Simulation summary

With r²SCAN, we obtain for LiMgPtSb (space group F-43m, no. 216) a volume of 17.0 Å³/atom.